First-principles data

| formula | symmetry | system | theory | remark | result |
|---|---|---|---|---|---|
| Ba10InGa | I4/mmm, no. 139 | - | rev-vdW-DF2 | - | DOS near E_F (about ±0.4 eV) 1.323 states/eV per atom |
| Be2Hg2STe3 | Pmm2, no. 25 | -3% biaxial strain parallel to (001), zero out-of-plane strain | DFT-PBEsol | without LO-TO splitting | maximum zone-center phonon frequency (no LO-TO splitting) 521 1/cm |